Computed values

- Y4NiCu3 intermetallic (space group Pmm2): DFT (r2SCAN) resistivity times mean free path along worst axis 28.2 ×10⁻¹⁶ Ω m²
- strontium cerium thorium nitride (Sr3Ce2ThN6) (space group C2/m): hybrid DFT (HSE06) calculated least direct gap 2.03 eV, calculated band gap with spin-orbit coupling 1.85 eV, calculated least direct gap with spin-orbit coupling 1.85 eV
- ordered CdGeAs1.5P0.5 (space group C2): r2SCAN+rVV10 bulk over shear modulus 2.05, longitudinal sound speed 4.54 km/s, transverse sound speed 2.47 km/s, mean sound speed 2.75 km/s, Debye temperature 283 K, minimum lattice thermal conductivity 0.63 W/(m K)
- barium manganese tantalum oxide (Ba2MnTaO6) (space group C2/c): r2SCAN+U largest spin moment within a sphere 3.40 μB, best other order less best altermagnet -20 meV per magnetic atom
- zirconium manganese silicide (ZrMn6Si6) (space group P6/mmm): DFT (r2SCAN) bulk modulus 173 GPa
- NiBr3 (space group R-3): r2SCAN+U+rVV10 mean Bader charge (Ni) 0.96 e, mean Bader charge (Br) -0.32 e
- Sc6AgZn5 (space group Cmmm): DFT (r2SCAN) colour CIELAB (L*) 74, colour CIELAB (a*) 1, colour CIELAB (b*) 1, colour CIELAB (C*) 1
- Y2Pt4AgGa3 intermetallic (space group P-4m2): DFT (r2SCAN) electrons per atom (filled shells, Y 4d) 1.9, band centre from the Fermi level (filled shells, Y 4d) -2.96 eV, electrons per atom (filled shells, Pt 5d) 9.0, band centre from the Fermi level (filled shells, Pt 5d) -3.67 eV, electrons per atom (filled shells, Ag 4d) 9.7, band centre from the Fermi level (filled shells, Ag 4d) -5.11 eV
- MgSnF6 (space group R-3): DFT (r2SCAN) electron effective mass 0.68 electron masses
- ScZn2In intermetallic (space group Cmcm): DFT (r2SCAN) mean Bader basin volume (Sc) 12.0 Å³, mean Bader basin volume (Zn) 18.3 Å³, mean Bader basin volume (In) 24.1 Å³
- RhPTe (space group P2_1/c): DFT (r2SCAN) nearest neighbours (Rh–P) 2.34 Å, nearest neighbours (P–Te) 2.55 Å
- scandium zirconium copper telluride (Sc3Zr3CuTe2) (space group P-62m): DFT (r2SCAN) resistivity times mean free path along worst axis 134 ×10⁻¹⁶ Ω m²
- sodium cerium nitride (NaCe2N3) (space group Immm): r2SCAN shifted to the HSE06 gap refractive index at long wavelengths 2.82, electronic permittivity 7.93, refractive index at 589 nm 3.19, birefringence at long wavelengths 0.275, birefringence at 589 nm 0.359, onset of direct absorption at 1 per μm 2.54 eV
- C13H13N5O (space group P-1): r2SCAN+rVV10 shifted to the HSE06 gap refractive index at long wavelengths 1.83, electronic permittivity 3.34, refractive index at 589 nm 1.88, birefringence at long wavelengths 0.268, birefringence at 589 nm 0.297, Abbe number 21
- LaMgRh intermetallic (space group Pnma): DFT (r2SCAN) interband ε2 (3 eV) 15, interband ε2 (5 eV) 6.0
- ScCu5Al2 (space group P4/mmm): DFT (r2SCAN) mean Bader charge (Sc) 1.49 e, mean Bader charge (Cu) -0.72 e, mean Bader charge (Al) 1.06 e
- SrZrBi2 intermetallic (space group R-3m): r2SCAN+rVV10 formation energy -0.77 eV per atom
- Ni3Cu intermetallic (space group I4/mmm): DFT (r2SCAN) reflectance (450 nm) 64 %, reflectance (550 nm) 67 %, reflectance (633 nm) 70 %, reflectance (650 nm) 71 %
- lanthanum manganese indium sulfide (LaMnInS3) (space group P2_1/m): r2SCAN+rVV10 shifted to the HSE06 gap refractive index at long wavelengths 2.67, electronic permittivity 7.15, refractive index at 589 nm 2.96, birefringence at long wavelengths 0.079, birefringence at 589 nm 0.118, onset of direct absorption at 1 per μm 2.60 eV
- MgAgAl intermetallic (space group Imma): DFT (r2SCAN) mean Bader charge (Mg) 1.56 e, mean Bader charge (Ag) -1.72 e, mean Bader charge (Al) 0.16 e
- Sr5MgIn4 intermetallic (space group P4/mmm): DFT (r2SCAN) field gradient Vzz (Mg) 0.33 ×10²¹ V/m², field gradient's asymmetry (Mg) 0.00, quadrupole coupling size (Mg) 1.57 MHz, highest NQR line (Mg) 0.471 MHz
- ScMgPt4Ga2 intermetallic (space group P4/mmm): DFT (r2SCAN) formation energy -0.90 eV per atom
- MgPt8 intermetallic (space group I4/mmm): DFT (r2SCAN) volume 15.2 Å³ per atom
- yttrium cobalt antimonide (Y6CoSb2) (space group P-62m), Mössbauer hyperfine parameters of 121Sb: r2SCAN+rVV10 isomer shift against InSb (Sb) 1.75 mm/s, quadrupole coupling (Sb) 1.15 mm/s, field gradient Vzz (Sb) -2.62 ×10²¹ V/m², field gradient's asymmetry (Sb) 0.00
- Ti4Nb2In intermetallic (space group C2/m): DFT (r2SCAN) field gradient Vzz (Nb) -0.15 ×10²¹ V/m², field gradient's asymmetry (Nb) 0.16, quadrupole coupling size (Nb) 1.12 MHz, highest NQR line (Nb) 0.187 MHz, field gradient Vzz (In) 11.9 ×10²¹ V/m², field gradient's asymmetry (In) 0.26
- Ni13Al4Sb2Si2O28 (space group C2/m): r2SCAN+U quadrupole coupling size (Sb) 83.9 MHz, highest NQR line (Sb) 22.7 MHz, field gradient Vzz (Si) 0.93 ×10²¹ V/m², field gradient's asymmetry (Si) 0.15
- LaAg4In8 intermetallic (space group I4/mmm): DFT (r2SCAN) nearest neighbours (Ag–In) 2.92 Å, nearest neighbours (La–In) 3.45 Å
- strontium gold zinc germanide (Sr2AuZn3Ge4) (space group P-4m2): DFT (r2SCAN) resistivity times mean free path along worst axis 28.0 ×10⁻¹⁶ Ω m²
- Na4AlSbO6 (space group C2): r2SCAN + spin-orbit coupling valence spin splitting 1 meV, conduction spin splitting 0.00 meV
- SrSn2O3 (space group Pcca): r2SCAN + spin-orbit coupling valence spin splitting 0.00 meV, valence spin splitting coefficient α 0.00 eV Å, conduction spin splitting 0.00 meV, conduction spin splitting coefficient α 0.00 eV Å
- CeSF (space group P4/nmm): DFT (r2SCAN) density 5.72 g/cm³; vs measured: density = 5.62 g/cm³ (tetragonal PbFCl type, 298 K, directly measured, not X-ray)
- sodium neptunium tantalum oxide (NaNpTaO6) (space group P-31c): DFT (r2SCAN) magnetisation 0.091 T